DFT results

| crystal | symmetry | functional | remark | result |
|---|---|---|---|---|
| I-42d AgGaSe2(101) covered by Fm-3m Cu(110) | - | r²SCAN+rVV10 | - | shortest distance across 2.40 Å; interface dipole -0.0724 eV |
| Fd-3m Si(111) on P63/mmc InGaO3(10-10), fit 3 | - | r²SCAN+rVV10 with HSE06 band edges | - | valence offset (film less substrate) 2.94 eV; conduction offset (film less substrate) 0.755 eV |
| I4/mmm Rb2CaH4(001) covered by I4/mmm Ca4P2O(001) | - | r²SCAN+rVV10 | - | work of separation 0.815 J/m²; shortest distance across 2.43 Å; interface dipole 1.42 eV |
| beta-pyrochlore RbOs2O6 | - | r2SCAN | - | strain at the best simple match to SrTiO3(111) that keeps its symmetry 22.73 % |
| interface between RuAl(110) and W2C(111) (ζ-Fe2N type) | - | r²SCAN+rVV10 | - | work of separation 3.67 J/m²; work of adhesion (at most twice the metal's surface energy) 3.67 J/m²; contact angle 68.9 degrees; spacing 1.79 Å |
| single-layer HfSe2 on a Mo(110) electrode | - | r²SCAN+rVV10 | - | unrelaxed work of separation 1.44 J/m²; spacing 2.37 Å; work function of the contact 4.65 eV; change of vacuum level on adding the sheet 0.174 eV |
| Pnma ThS2(001) covered by Pnma ThSe2(001) | - | r²SCAN+rVV10 | - | work of separation 1.69 J/m²; shortest distance across 2.82 Å; interface dipole 1.41 eV |
| single-layer PtSe2 on a PtTe electrode | - | r²SCAN+rVV10 with HSE06 band edges | this method failed a lab check: a barrier's change between two contacts, against spectra | electron barrier 0.885 eV; hole barrier 0.856 eV |
| single-layer PdSe2 on a PtTe electrode | - | r²SCAN+rVV10 with HSE06 band edges | this method failed a lab check: a barrier's change between two contacts, against spectra | electron barrier 1.14 eV; hole barrier 1.11 eV |
| InOBr on SnSe2 | - | HSE06 with r²SCAN's spin-orbit shift | - | calculated lower sheet's gap 1.45 eV; calculated upper sheet's gap 3.65 eV |
| CdCl2 on ZrNI | - | r²SCAN+rVV10 with HSE06 band edges | this method failed a lab check: barrier for holes | hole barrier from the lower sheet into the upper 3.58 eV |
| ScOBr on Bi2Se3 | - | r²SCAN+rVV10 | - | binding energy 10.5 meV/Å²; spacing 3.45 Å; interface dipole -0.0693 eV |
| R-3m RbLuS2(10-14) covered by Fm-3m TiN(100) | - | r²SCAN+rVV10 | - | shortest distance across 2.42 Å; interface dipole 0.340 eV |
| C2/m TaSb2(001) on F-43m GaN(110) | - | r²SCAN+rVV10 | this method failed a lab check: work of separation | work of separation 2.45 J/m² |
| P-3m1 La2O2S(0001) covered by P-3m1 Ge2As2Te5(0001) | - | r²SCAN+rVV10 | - | work of separation 0.410 J/m²; shortest distance across 3.55 Å; interface dipole 0.103 eV |
| Fm-3m Cu(111) on I4/mmm RbAgO(110) | - | r²SCAN+rVV10 | this method failed a lab check: work of separation | work of separation 0.689 J/m² |
| Pmmn CuTe(001) contact to P63/mmc BN(0001) | - | r²SCAN+rVV10 with HSE06 band edges | this method failed a lab check: a barrier's change between two metals on one substrate | electron barrier 3.41 eV; hole barrier 2.10 eV |
| P63/mmc BaAgSb(10-12)/P63/mmc MoTe2(0001) interface, lattice match 2 | - | r²SCAN+rVV10 with HSE06 band edges | - | valence offset (film less substrate) 1.28 eV; conduction offset (film less substrate) 0.431 eV |
| Fm-3m Cs2TeCl6(111) covered by P-3m1 TiSe2(0001) | - | r²SCAN+rVV10 | - | shortest distance across 3.49 Å; interface dipole 0.192 eV |
| R-3m RbNdS2(0001)/P63/mmc MoTe2(0001) interface | - | r²SCAN+rVV10 with HSE06 band edges | 4f levels left out | valence offset (film less substrate) 0.661 eV; conduction offset (film less substrate) 2.53 eV |
| Co2CuGe2 | #51 | r2SCAN | - | volume 13 Å³ per atom |
| Fm-3m SrF2(110) covered by Fm-3m Au(110) | - | r²SCAN+rVV10 | - | shortest distance across 2.58 Å; interface dipole 1.59 eV |
| P63/mmc Na3As(0001) on R3m GeTe(11-20) | - | r²SCAN+rVV10 | - | work of separation 0.914 J/m²; shortest distance across 2.35 Å; interface dipole -2.24 eV |
| Fm-3m Ag(110) contact to I-42d CdSiAs2(101) | - | r²SCAN+rVV10 with HSE06 band edges | this method failed a lab check: a barrier's change between two metals on one substrate | electron barrier 0.982 eV; hole barrier 0.472 eV |
| In0.125Al0.875As0.25P0.75/In0.125Al0.125Ga0.75P interface (substrate: GaP(001)) | - | HSE06+SOC | - | electron barrier from the first layer into the second 0.407 eV; hole barrier from the first layer into the second -0.191 eV; calculated first layer's gap 1.89 eV; calculated second layer's gap 2.11 eV |
| Fm-3m KBr(110) covered by Fm-3m Mg2Sn(110), lattice match 2 | - | r²SCAN+rVV10 | - | work of separation 0.566 J/m²; shortest distance across 2.92 Å; interface dipole 2.07 eV |
| L21 ScCu2Al | - | r2SCAN | - | density 5.66 g/cm³; energy above competing phases -17 meV/atom; cohesive energy 4.29 eV/atom; states at Fermi level 0.37 per eV per atom |
| Fm-3m CaO(100) covered by F-43m LiZnP(110) | - | r²SCAN+rVV10 | - | work of separation 0.729 J/m²; shortest distance across 1.86 Å; interface dipole 1.63 eV |
| P63/mmc MoTe2(0001) covered by F-43m InSb(111)B, lattice match 2 | - | r²SCAN+rVV10 | - | work of separation 0.300 J/m²; shortest distance across 3.30 Å; interface dipole 0.209 eV |
| P63mc ZnO(0001)B covered by Cccm SrGa2Te4(010), lattice match 2 | - | r²SCAN+rVV10 | - | work of separation 1.20 J/m²; shortest distance across 2.50 Å |
| P63/mmc Ti(10-10) covered by Fm-3m ZrC(100) | - | r²SCAN+rVV10 | - | work of separation 3.41 J/m²; shortest distance across 2.12 Å; contact potential 0.152 eV |
| P63/mmc Re(0001) on R-3 ZnGeO3(0001) | - | r²SCAN+rVV10 with HSE06 band edges | this method failed a lab check: a barrier's change between two metals on one substrate | electron barrier 0.190 eV; hole barrier 4.27 eV |